With SOGGA11, we obtain for monoclinic AlGa₃Te₃Se in Cm, monoclinic a hole effective mass m_h* harmonically averaged over directions of 0.509 m₀.
Calculations on UAl2 in Fd-3m with PBEsol+SOC yield a magnetic moment of 0.65 μB/atom.
Calculations on monoclinic Li₂PbGeS₃Se in Cc, monoclinic with HSE06 yield a calculated band gap E_g of 2.89 eV.
Calculations on SnSi5N8 in I-4 with PBEsol yield a bulk modulus of 235 GPa.
Calculations on rhombohedral Cd₅Zn₃Se₆Te₂ in R3m, rhombohedral with r2SCAN (remark: doubtful: the gap is so narrow that the bands may be inverted) yield a conduction-band effective mass of 0.08 m₀.
Calculations on tetragonal V₂Ru₄ZnSi in P4/nmm, tetragonal with r2SCAN yield a calculated band gap E_g of 0.00 eV.
Calculations on Li2MnSiSe4 in I-42m with r2SCAN yield an average volume per atom of 23.1 A^3/atom.
With DD-PBE0, we obtain for 36H-SiC in P3m1, trigonal (under biaxial strain of -0.75% in the (0001) plane) a calculated band gap E_g of 2.69 eV. In experiments on unstrained SiC (6H, P63mc), the band gap is 2.9 eV (300 K, indirect).
With TASK, we obtain for RhIn3 in P42/mnm (at 8 GPa) a calculated band gap E_g of 0.00 eV.
With HSE06, we obtain for rhombohedral Be₂Zn₅S₇ in R3m, rhombohedral ((0001) plane strained biaxially by +3%, remaining dimensions unchanged) a calculated smallest direct gap of 3.490 eV, a hole effective mass m_h* harmonically averaged over directions of 0.591 m₀, an energy relative to the unstrained structure of 18.01 meV per atom and a mean in-plane normal stress in the tension-positive convention of 4.921 GPa.
With PBEsol, we obtain for monoclinic CaTiAs₂O₈ in C2/m, monoclinic (remark: doubtful) a conduction-band effective mass of 1.16 m₀.
Calculations on rhombohedral InGaZnO₄ in R3m, rhombohedral (under biaxial strain of +3% in the (112̄0) plane) with PET-OMat-S (machine-learned potential) yield an average volume per atom of 12.6 A^3/atom.